DFT results

GaAu6Ge [P-1, triclinic] / DFT (r2SCAN) / total DOS at the Fermi energy calculated with SOC 0.33 per eV per atom
PtRh2Fe5 [I4/mmm, tetragonal] / DFT (r2SCAN) / total DOS at the Fermi energy calculated with SOC 0.75 per eV per atom / cohesive energy with SOC 5.03 eV/atom
ZnAuPdNi [F-43m, cubic] / DFT (r2SCAN) / total DOS at the Fermi energy calculated with SOC 0.51 per eV per atom
Sr2Au5Sb3 [Ibam] / r²SCAN+rVV10 / total DOS at the Fermi energy calculated with SOC 0.32 per eV per atom